## KSc$_2$FeO$_6$ in R-3, no. 148
DFT-HSE06 results
largest local spin magnetic moment μ$_{spin}$: 2.804 Bohr magnetons

## Na$_2$MnSnI$_6$ in R3, no. 146
DFT-HSE06 results
largest local spin magnetic moment μ$_{spin}$: 4.713 Bohr magnetons

## AgCuAsO$_4$ in I-4, no. 82, +4.5% [100]/[001] shear strain
DFT-r2SCAN results
largest local spin magnetic moment μ$_{spin}$: 0.660 Bohr magnetons
E(ε) − E(0): 1.866 meV/atom
shearing stress: 0.985 GPa

## CuO2F6 in P-1, at 1 GPa
r2SCAN+D3(BJ) results
largest local spin magnetic moment μ$_{spin}$: 0.321 Bohr magnetons

## O in P4$_2$/mnm, no. 136
r2SCAN+D3(BJ) results
largest local spin magnetic moment μ$_{spin}$: 0.659 Bohr magnetons

## RbCrSe$_2$ in R3m, no. 160
DFT-HSE06 results
largest local spin magnetic moment μ$_{spin}$: 3.221 Bohr magnetons

## YbNi$_4$Zn in F-43m, no. 216
DFT (LDA) results
remark: 4f moments left out
largest local spin magnetic moment μ$_{spin}$: 0.000 Bohr magnetons

## Gd3RbTl2S6 in C2/m
PBEsol+U results
largest local spin magnetic moment μ$_{spin}$: 6.868 Bohr magnetons

## layered perovskite Rb$_2$MnF$_4$
DFT-PBEsol results
remark: doubtful: two programs disagree under PBEsol
largest local spin magnetic moment μ$_{spin}$: 4.276 Bohr magnetons

## rhombohedral BiFeO3 in R3c, -0.5% uniaxial strain along [0001]
mBJ results
largest local spin magnetic moment μ$_{spin}$: 4.002 Bohr magnetons
experiment: unstrained BiFeO3 (R3c): ordered moment = 3.8 μB (for Fe, approximate)

## CoGa$_2$Se$_4$ in I-42m, no. 121, under biaxial strain of +1.5% in the (001) plane, other dimensions fixed
DFT (LDA) results
largest local spin magnetic moment μ$_{spin}$: 2.046 Bohr magnetons

## HfV$_4$Se$_{10}$ in P-3m1, no. 164
DFT-HSE06 results
largest local spin magnetic moment μ$_{spin}$: 1.338 Bohr magnetons

## Mn2OSe in I-42d
DFT (LDA) results
remark: not the ground state
largest local spin magnetic moment μ$_{spin}$: 4.217 Bohr magnetons

## HfVTi$_2$S$_8$ in P3m1, no. 156, in the HfZrTi$_2$S$_8$ lattice
DFT-HSE06 results
largest local spin magnetic moment μ$_{spin}$: 1.146 Bohr magnetons

## MnPdNi$_4$ in F-43m, no. 216
DFT-PBEsol results
largest local spin magnetic moment μ$_{spin}$: 3.692 Bohr magnetons
isotropic Poisson ratio (VRH): 0.292
aggregate compressional wave velocity V$_P$: 5.796 km/s
aggregate shear-wave velocity V$_S$: 3.142 km/s
Debye temperature Θ$_D$ from the average sound velocity: 459.8 K

## TiMnSn$_2$O$_8$ in Immm, no. 71
r2SCAN+rVV10 results
largest local spin magnetic moment μ$_{spin}$: 2.846 Bohr magnetons